Computed values

Task: estimate the ωB97M(2)//PBE0-D3(BJ) result for the gas-phase reaction Mo(NEt2)6 → Mo(NHEt)(NEt2)5 + C2H4 (remark: not checked against measurements; a species has a lower, rearranged form).
Answer: reaction enthalpy at 298 K 52.7 kJ/mol

Task: estimate the CCSD(T)//ωB97X-D3(BJ) result for the insertion TiF4(g) + SiCl2(g) → Ti(SiCl2F)F3(g) (remark: the same calculation in ωB97M-V missed its lab check on transition metals' reaction enthalpies).
Answer: reaction enthalpy at 298 K -85.0 kJ/mol

Q: What does PBE0-D3(BJ) give for the gas-phase reaction MoO2HF → MoO2 + HF (remark: not checked against measurements)?
A: The reaction enthalpy at 298 K is 297.3 kJ/mol and the reaction entropy at 298 K and 1 bar is 147 J/(mol K).

Task: estimate the PBE0-D3(BJ)//ωB97X-D3(BJ) result for the gas-phase oxidative addition Rh(acac)(CO) + N2H4 → Rh(acac)(NH2)2(CO) (acac: acetylacetonate) (remark: the same calculation in ωB97M-V missed its lab check on transition metals' reaction enthalpies).
Answer: reaction enthalpy at 298 K -106.5 kJ/mol

Q: What does PBE0-D3(BJ) give for the gas-phase reaction ZnMe(OMe) → ZnHMe + HCHO (remark: not checked against measurements)?
A: The reaction enthalpy at 298 K is 131.7 kJ/mol and the reaction entropy at 298 K and 1 bar is 125 J/(mol K).

Q: What does ωB97M-V//ωB97X-D3(BJ) give for the gas-phase ligand exchange VOCl3 + Al(CH3)3 → VO(CH3)Cl2 + Al(CH3)2Cl (remark: not checked against measurements)?
A: The reaction enthalpy at 298 K is -61.4 kJ/mol, the Gibbs energy of reaction at 100 °C and 1 bar is -67.0 kJ/mol, the Gibbs energy of reaction at 200 °C and 1 bar is -68.9 kJ/mol, the Gibbs energy of reaction at 300 °C and 1 bar is -70.9 kJ/mol and the Gibbs energy of reaction at 400 °C and 1 bar is -72.9 kJ/mol.

Task: estimate the PW6B95-D3(BJ)//ωB97X-D3(BJ) result for the bimolecular gas-phase addition step SiH4 + WO2Cl2 → WO(SiH3)(OH)Cl2 (remark: not checked against measurements).
Answer: reaction enthalpy at 298 K 39.6 kJ/mol

Task: estimate the PBE0-D3(BJ)//ωB97X-D3(BJ) result for the gas-phase ligand exchange AlCl3 + SiH2I2 → AlCl2I + SiH2ClI (remark: not checked against measurements).
Answer: reaction enthalpy at 298 K -1.2 kJ/mol

Q: What does CCSD(T)//ωB97X-D3(BJ) give for the gas-phase ligand exchange WF6 + Si2H6 → WHF5 + SiH3SiH2F (remark: not checked against measurements)?
A: The reaction enthalpy at 298 K is 49.7 kJ/mol.

Task: estimate the ωB97M-V//PBE0-D3(BJ) result for the gas-phase reaction WF3 → WF2 + F (remark: spin-orbit coupling is treated only roughly; a ground state's spin is unsure).
Answer: reaction enthalpy at 298 K 514.7 kJ/mol

Task: estimate the CCSD(T)//ωB97X-D3(BJ) result for the gas-phase oxidative-addition pathway from RhCl3 + NH3 to RhH(NH2)Cl3 (remark: the same calculation in ωB97M-V missed its lab check on transition metals' reaction enthalpies; a ground state's spin is unsure; a large T1 diagnostic; a species has a lower, rearranged form).
Answer: reaction enthalpy at 298 K 36.2 kJ/mol

Task: estimate the PBE0-D3(BJ) result for the gas-phase reaction MoEt5 → MoHEt4 + C2H4 (remark: not checked against measurements).
Answer: reaction enthalpy at 298 K 99.4 kJ/mol and reaction entropy at 298 K and 1 bar 176 J/(mol K)

Q: What does optB88-vdW//PBE0-D3(BJ) give for the gas-phase reaction CH3N(CH3)CH2CH2NCH2 → CH3N(CH3)CH2CH2 + CH2N (remark: not checked against measurements)?
A: The reaction enthalpy at 298 K is 292.5 kJ/mol.

Q: What does r2SCAN-D4//ωB97X-D3(BJ) give for the gas-phase conversion of AlH(CH3)2 to AlH(CH3)I via protonolysis by HI with release of CH4?
A: The reaction enthalpy at 298 K is -159.6 kJ/mol.

Q: What does r2SCAN-D4//PBE0-D3(BJ) give for the gas-phase reaction CH3NNH → CH3NN + H (remark: not checked against measurements)?
A: The reaction enthalpy at 298 K is 255.7 kJ/mol.

Task: estimate the optB88-vdW//PBE0-D3(BJ) result for the gas-phase reaction Zn(C2H5)(acac) → Zn(C2H5) + acac (acac: acetylacetonate) (remark: not checked against measurements).
Answer: reaction enthalpy at 298 K 373.1 kJ/mol

Q: What does ωB97M-V//ωB97X-D3(BJ) (ωB97X-V for some structures) give for the gas-phase oxidative addition Ru(cymene) + H2 → RuH2(cymene) (cymene: p-cymene) (remark: this method missed its lab check on transition metals' reaction enthalpies)?
A: The reaction enthalpy at 298 K is -138.6 kJ/mol, the Gibbs energy of reaction at 100 °C and 1 bar is -89.1 kJ/mol, the Gibbs energy of reaction at 200 °C and 1 bar is -75.3 kJ/mol, the Gibbs energy of reaction at 300 °C and 1 bar is -61.4 kJ/mol and the Gibbs energy of reaction at 400 °C and 1 bar is -47.4 kJ/mol.

Q: What does r2SCAN-D4//PBE0-D3(BJ) give for the gas-phase reaction Ir(iPr-amd)(CO)2 + NH3 → Ir(NH2)(CO)2 + HiPr-amd (iPr-amd: N,N'-diisopropylacetamidinato) (remark: not checked against measurements)?
A: The reaction enthalpy at 298 K is 122.6 kJ/mol.

Task: estimate the ωB97M(2)//PBE0-D3(BJ) result for the gas-phase reaction SiI3OC(CH3)(CHC(CH3)(O)) → SiI2OC(CH3)(CHC(CH3)(O)) + I.
Answer: reaction enthalpy at 298 K 141.8 kJ/mol

Q: What does r2SCAN-D4//ωB97X-D3(BJ) give for the gas-phase protolysis Ru(dmpd)2 + HCl → Ru(dmpd)Cl + Hdmpd (Hdmpd: 2,4-dimethyl-1,3-pentadiene, dmpd: 2,4-dimethylpentadienyl) (remark: the same calculation in ωB97M-V missed its lab check on transition metals' reaction enthalpies)?
A: The reaction enthalpy at 298 K is 70.6 kJ/mol.

Task: estimate the CCSD(T)//PBE0-D3(BJ) result for the gas-phase reaction BH2(iBu) → BH3 + Me2C=CH2 (remark: not checked against measurements).
Answer: reaction enthalpy at 298 K 117.3 kJ/mol

Task: estimate the PW6B95-D3(BJ)//ωB97X-D3(BJ) result for the gas-phase oxidative-addition pathway from RhCl(CO)2 + SiH2Cl2 to Rh(SiH2Cl)Cl2(CO)2 (remark: the same calculation in ωB97M-V missed its lab check on transition metals' reaction enthalpies).
Answer: reaction enthalpy at 298 K -39.0 kJ/mol

Q: What does PBE0-D3(BJ)//ωB97X-D3(BJ) give for the gas-phase reaction HfCpCl3 + cyclo[NHSiH2NHSiH2] → Hf(cyclo[NSiH2NHSiH2])Cl3 + CpH (second reactant: a molecular model of a silazane ring of two Si; surface modeled: silicon nitride) (remark: not checked against measurements; a structure keeps a stray imaginary mode)?
A: The reaction enthalpy at 298 K is 64.8 kJ/mol.

Task: estimate the optB88-vdW//PBE0-D3(BJ) result for the gas-phase reaction Al(CH3CH(CH2)CH3)3 → Al(CH3CH(CH2)CH3) + CH3CH(CH3)CH2CH2CH(CH3)CH3 (remark: not checked against measurements).
Answer: reaction enthalpy at 298 K 132.9 kJ/mol

Q: What does PBE0-D3(BJ)//ωB97X-D3(BJ) give for the gas-phase abstraction AlF3 + SiH3 → AlF2 + SiH3F?
A: The reaction enthalpy at 298 K is 15.7 kJ/mol.

Q: What does PBE0-D3(BJ) give for the gas-phase reaction TiBr4 + SiH4 → TiHBr3 + SiH3Br (remark: not checked against measurements)?
A: The reaction enthalpy at 298 K is 96.1 kJ/mol and the reaction entropy at 298 K and 1 bar is 36 J/(mol K).

Task: estimate the optB88-vdW//PBE0-D3(BJ) result for the gas-phase reaction Al(CH3)2F → Al(CH3)F + CH3 (remark: not checked against measurements).
Answer: reaction enthalpy at 298 K 325.9 kJ/mol

Task: estimate the ωB97M-V//PBE0-D3(BJ) result for the gas-phase reaction Ni(tmeda)Cl2 → Ni(tmeda)Cl + Cl (tmeda: tetramethylethylenediamine) (remark: not checked against measurements).
Answer: reaction enthalpy at 298 K 360.5 kJ/mol

Q: What does rev-vdW-DF2//PBE0-D3(BJ) give for the gas-phase reaction SiCl3N(CH3)2 → CH3NCH2 + SiHCl3 (remark: not checked against measurements)?
A: The reaction enthalpy at 298 K is 154.5 kJ/mol.

Q: What does CCSD(T)//PBE0-D3(BJ) give for the gas-phase reaction WO2F2 → WOF2 + O (remark: not checked against measurements)?
A: The reaction enthalpy at 298 K is 678.9 kJ/mol.

Task: estimate the PBE0-D3(BJ)//ωB97X-D3(BJ) result for the gas-phase reaction Hf(CH3)2Cp2 + cyclo[NHSiH2NHSiH2] → Hf(NHSiH2NHSiH2CH3)(CH3)Cp2 (second reactant: a molecular model of a silazane ring of two Si; surface modeled: silicon nitride) (remark: not checked against measurements; a structure keeps a stray imaginary mode).
Answer: reaction enthalpy at 298 K -156.8 kJ/mol

Task: estimate the PW6B95-D3(BJ)//ωB97X-D3(BJ) result for the gas-phase reaction Hf(MeCp)2(CH3)2 + Si(NH2)4 → Hf(MeCp)2(CH3)(NH2) + Si(CH3)(NH2)3 (second reactant: a molecular model of an amino group; surface modeled: silicon nitride) (remark: not checked against measurements).
Answer: reaction enthalpy at 298 K -33.3 kJ/mol